{"compound": "Pd₂LaGe₂", "space_group": "I4/mmm", "method": "SCAN", "average DOS within approximately ±0.2 eV of the Fermi level [states/eV per atom]": 0.523}
{"compound": "MoSeTe", "system": "nanosheet, +2.4% biaxial strain in its plane", "method": "HSE06@PBE", "remark": "doubtful", "valence band maximum below the vacuum level [eV]": 5.69}